Computed values

gas-phase abstraction Ru(cymene)(tmm) + H → Ru(cyclo[C(C(CH3)2)CHCHC(CH3)CHCH])(tmm) + H2, cymene: p-cymene, tmm: trimethylenemethane
functional: r²SCAN-D4//ωB97X-D3(BJ)
remark: the same calculation in ωB97M-V missed its lab check on activation energies
ΔH‡ (298 K, doublet path, vs. separated reactants): -17.8 kJ/mol

Zr-doped layered hexagonal Al0.75Sc0.25N with charge-compensating cation vacancies (Zr on 6.25%, vacancies on 2.08% of cation sites), layers held flat, 0 GPa, Al32Sc12Zr3N48 quasirandom supercell, single configuration
functional: DFT-r2SCAN
remark: not checked against measurements
relative energy with respect to the wurtzite phase: 94.0 meV per formula unit

Si₂O≡Si• centre near the interface of SiO2 on Si0.75Ge0.25(001) pseudomorphically strained to Si, 0.8 Å from interface 2 on the Si0.75Ge0.25 side
functional: TASK
remark: one site in one model; shallow levels aren't counted
thermodynamically stable charge state for E_F at the Si0.75Ge0.25 valence band maximum: 1 e
charge state with the lowest formation energy for E_F at the CBM of Si0.75Ge0.25: 0.00 e

(01-12) surface of InF3, reaction In* + PMe3(g) → In(PMe3)* at a top In atom (originally bonded to 6 F), 1.17 nm² supercell
functional: r²SCAN+rVV10
remark: not checked against measurements
ligand-uptake reaction energy: -1.63 eV

perovskite cell of 4 SrTiO3 units with 1 of its titanium atoms replaced by zirconium, (001) film coherently strained to SrVO3, space group P4, pseudocubic axes with a ≤ b
functional: DFT (LDA)
remark: not checked against measurements; for one orientation of the dopants; the cell is polar, so this may be a frozen ferroelectric's response; omits the quantum motion that keeps real SrTiO3 non-polar; includes local shifts around the defects
ionic contribution to the polarization based on formal charges: 13.8 μC/cm2

reaction Rh(CH2CHCH2)(CO)2(g) + 2 Al(CH3)2Cl(g) → RhAl(s) + Al(CH3)Cl2(g) + CH3CHCH2(g) + 3/2 C2H2(g) + 2 CO(g) + 5/2 H2(g)
functional: optB88-vdW//rev-vdW-DF2
remark: this method missed its lab check, putting depositions too far uphill
ΔE_elec of reaction: 3.48 eV
Gibbs free energy of reaction at 200 °C and 1 bar partial pressure of each gas: 0.05 eV
Gibbs free energy of reaction at 300 °C and 1 bar partial pressure of each gas: -0.54 eV
Gibbs free energy of reaction at 400 °C and 1 bar partial pressure of each gas: -1.13 eV

antimony-doped HfO2, monoclinic P21/c polymorph, 18.8% cation-site substitution, 4.69% of O sites vacant as compensation, 0 GPa, Hf26Sb6O61 quasirandom supercell, single configuration
functional: DFT (LDA)
remark: not checked against measurements
direction-averaged optical permittivity: 5.36

gas-phase reaction Te(SiH3)2 → Te(SiH3) + SiH3
functional: PBE0-D3(BJ)
Te-L bond length in the reactant (L = leaving ligand, bound through Si): 2.493 Å
cumulative Wiberg-Mayer bond order of the leaving ligand to the remaining fragment: 1.03
relaxed stretching force constant of the bond being broken: 166 N/m
Bader charge of the leaving ligand in the reactant: 0.44 e
vertical electronic dissociation energy (unrelaxed fragments): 293 kJ/mol

MoH* + H* → Mo* + H2* step on the Si-terminated (110) facet of Mo3Si
functional: harmonic transition-state theory on optB88-vdW//rev-vdW-DF2
remark: the same calculation in rev-vdW-DF2 missed its lab check on barriers; the saddle is only one stage's, and another may be higher; DFT didn't follow the whole path
log10 of the forward rate constant in s⁻¹ at 200 °C, per site at unit coverages: 5.1
log10 of the forward rate constant in s⁻¹ at 300 °C, per site at unit coverages: 6.6
log10 of the forward rate constant in s⁻¹ at 400 °C, per site at unit coverages: 7.7
log10 of the reverse reaction rate per site in s⁻¹ at unit coverages and 300 °C: 7.1

hydroxylated (0001) surface of α-quartz SiO2 with 9.7 geminal silanol groups nm⁻², etch step (*O)2SiF2 + HF(g) → (*O)SiF3 + *OH (HF breaking the Si-O back bond, with a neighbouring group of the surface as the proton's relay), 1.44 nm² supercell
functional: RPBE//r²SCAN+rVV10
remark: not checked against measurements
adsorption energy E_ads prior to reaction, with negative values for exothermic adsorption: -0.22 eV
energy change from the separated reactants to the product: 0.40 eV
minimum ΔE_rxn over the sites sampled (separated reactants → product): 0.10 eV

gaseous bis(1-dimethylamino-2-methyl-2-propoxo)nickel (Ni(dmamp)2), C atom (bonded to O and 3 C; one of 2 alike), gas phase, single molecule
functional: r²SCAN ΔSCF on r²SCAN+rVV10 geometries
remark: its lab check passed, but lacked some of these elements
C 1s binding energy (referenced to the vacuum level, calibrated to one measured line): 291.04 eV
C 1s binding energy shift relative to C bonded to 4 H in gas-phase CH4: 0.20 eV
initial-state component of the C 1s binding energy shift with respect to C coordinated by 4 H atoms in gaseous CH4: 1.59 eV
final-state component ΔE_final of the C 1s shift from C bonded to 4 H in CH4 gas: -1.39 eV

gaseous BiBr3
functional: PBE0-D3(BJ)
R(Bi-Br), central atom-ligand: 2.577 Å
IAO atomic charge at the Bi center: 0.95 e
Bader charge of the central Bi atom: 1.35 e